Computed values

HfTiN (Pmn21, no. 31) / r2SCAN meta-GGA / rigidity modulus: 115 GPa / E: 290 GPa / Poisson coefficient: 0.26 / mass per unit volume: 9.62 g/cm^3 / bulk modulus under hydrostatic loading: 201 GPa / A^U: 1.0
La2IrAgAl (P21/m, no. 11) / r2SCAN meta-GGA / ε′(633 nm): -2.1 / imaginary part of the dielectric constant at a wavelength of 633 nm: 16
C3H6N4O (P21/c, no. 14) / r2SCAN+rVV10 / H–O nearest-neighbor distance: 0.99 Å / C–H nearest-neighbor distance: 1.08 Å / shortest N–N distance: 1.29 Å / C–N nearest-neighbor distance: 1.32 Å
Na3MnIn3S8 (R-3m, no. 166) / r2SCAN meta-GGA / ΔEf: -1.01 eV per atom
CsCl-type VTc / r2SCAN meta-GGA / ε2 at 0.5 eV excluding the intraband (Drude) term: 42 / ε2 at 0.75 eV excluding the intraband (Drude) term: 110 / ε2 at 1 eV excluding the intraband (Drude) term: 73 / ε2 at 1.25 eV excluding the intraband (Drude) term: 39 / ε2 at 1.5 eV excluding the intraband (Drude) term: 27 / ε2 at 2 eV excluding the intraband (Drude) term: 29
Ba2GaAsP (Pmmn, no. 59) / r2SCAN+rVV10 / orbital-resolved DOS at EF for Ba 5d (eV⁻¹ per Ba atom): 0.36 / orbital-resolved DOS at EF for Ga 4s (eV⁻¹ per Ga atom): 0.069 / orbital-resolved DOS at EF for Ga 4p (eV⁻¹ per Ga atom): 0.59 / orbital-resolved DOS at EF for As 4s (eV⁻¹ per As atom): 0.002 / orbital-resolved DOS at EF for As 4p (eV⁻¹ per As atom): 0.14 / orbital-resolved DOS at EF for P 3p (eV⁻¹ per P atom): 0.16
orthorhombic Er5Si4 / r2SCAN meta-GGA / ε′(633 nm): 7.3 / imaginary part of the dielectric constant at a wavelength of 633 nm: 19
BaGd2S4 (Pnma, no. 62) / r2SCAN+rVV10 / average QTAIM atomic volume of Ba: 25.8 Å^3 / average QTAIM atomic volume of Gd: 16.8 Å^3 / average QTAIM atomic volume of S: 30.6 Å^3
Tl2UTe2O8 (P-1, no. 2) / r2SCAN meta-GGA / ⟨q_Bader⟩(Tl): 0.79 e / ⟨q_Bader⟩(U): 3.05 e / ⟨q_Bader⟩(Te): 2.34 e / ⟨q_Bader⟩(O): -1.16 e
Sr2RhPdBi4 (Amm2, no. 38) / r2SCAN+rVV10 / Rh–Bi nearest-neighbor distance: 2.62 Å / Pd–Bi nearest-neighbor distance: 2.66 Å / Sr–Bi nearest-neighbor distance: 3.57 Å
Nb2AuSn (I4/mmm, no. 139) / r2SCAN meta-GGA / principal component of the electric field gradient at the niobium site: 5.75 ×10²¹ V/m² / asymmetry parameter η of the Nb EFG tensor: 0.00 / Nb quadrupolar coupling constant CQ (absolute value): 44.5 MHz / max. NQR freq. (Nb): 7.42 MHz / principal component of the electric field gradient at the tin site: -17.6 ×10²¹ V/m² / asymmetry parameter η of the Sn EFG tensor: 0.00
SnS (P-1, no. 2) / r2SCAN+rVV10 / ΔEf: -0.51 eV per atom [measured: SnS (Pnma): formation enthalpy -100 kJ/mol (298 K)]
TiPd6Te (P4/mmm, no. 123) / r2SCAN meta-GGA / bare conduction-electron plasma energy Ep: 3.60 eV / smallest eigenvalue of the unscreened plasma frequency tensor: 3.29 eV / solar absorptance αs (opaque): 40 % / T_lum (film thickness 10 nm): 17 % / width of the photon-energy range with hyperbolic dispersion: 0.00 eV / average interband ε₂ between 800 and 2500 nm: 34
CaMnTi(PO4)3 (Cc, no. 9) / r2SCAN+U / spin splitting between the valence band edges: 0.93 eV / energy of the other spin channel's band edge above the conduction band minimum: 1.01 eV
Y6MgZn (I4/mmm, no. 139) / r2SCAN meta-GGA / ⟨q_Bader⟩(Mg): -0.79 e / ⟨q_Bader⟩(Zn): -1.82 e
Ba3(PSe4)(PO4) (P-1) / r2SCAN meta-GGA / effective mass of electrons (12° from the normal to the a–c plane): 0.40 m_0 / effective mass of electrons at an angle of 11° to the crystallographic c axis: 0.79 m_0 / electron effective mass at 10° from the normal to the bc plane: 2.5 m_0